Calculated properties

Q: What does r²SCAN give for Co3Cu in R-3m?
A: The formation energy is 0.05 eV/atom.